{"formula": "Mn2CoIr9", "sg": "P4/mmm", "xc": "DFT (r2SCAN)", "plasma frequency ωp [eV]": 4.41, "rms band velocity at the Fermi level [×10⁵ m/s]": 3.36, "product of resistivity and mean free path [×10⁻¹⁶ Ω m²]": 9.74, "plasma frequency along the direction where it is lowest [eV]": 3.03, "plasma frequency along the direction where it is highest [eV]": 4.95, "product of bulk resistivity and mean free path (ρ0λ) along the optimal axis [×10⁻¹⁶ Ω m²]": 7.79}
{"formula": "Sc2Rh", "sg": "Fddd", "xc": "DFT (r2SCAN)", "plasma frequency ωp [eV]": 2.64, "rms band velocity at the Fermi level [×10⁵ m/s]": 2.74, "product of resistivity and mean free path [×10⁻¹⁶ Ω m²]": 20.5, "plasma frequency along the direction where it is lowest [eV]": 2.22, "plasma frequency along the direction where it is highest [eV]": 3.02, "product of bulk resistivity and mean free path (ρ0λ) along the optimal axis [×10⁻¹⁶ Ω m²]": 16.4}
{"formula": "Ba3Mg7Zn4", "sg": "C2/m", "xc": "DFT (r2SCAN)", "plasma frequency ωp [eV]": 2.82, "rms band velocity at the Fermi level [×10⁵ m/s]": 3.99, "product of resistivity and mean free path [×10⁻¹⁶ Ω m²]": 26.8, "plasma frequency along the direction where it is lowest [eV]": 2.31, "plasma frequency along the direction where it is highest [eV]": 3.17, "product of bulk resistivity and mean free path (ρ0λ) along the optimal axis [×10⁻¹⁶ Ω m²]": 21.2}
{"formula": "MgZrPdAg", "sg": "F-43m", "xc": "DFT (r2SCAN)", "plasma frequency ωp [eV]": 4.76, "rms band velocity at the Fermi level [×10⁵ m/s]": 4.66, "product of resistivity and mean free path [×10⁻¹⁶ Ω m²]": 10.7}